First-principles data

Crystal & Symmetry & lab value & Method & Result \\
\hline
Mn3AlC & Pm-3m & a = 3.87 Å (cubic, fcc metal sublattice with interstitial C) & PBEsol & density 6.378 g/cm³; mean distance to the nearest neighbour 2.035 Å; lattice constant a 3.758 Å; mean distance from the Mn site to its 2 nearest neighbours 1.879 Å \\
trigonal GaNO4 & P3221 & - & PBE & density 3.861 g/cm³; mean distance to the nearest neighbour 1.471 Å; lattice constant a 4.506 Å; lattice constant c 10.84 Å; mean distance from the Ga site to its 4 nearest neighbours 1.898 Å \\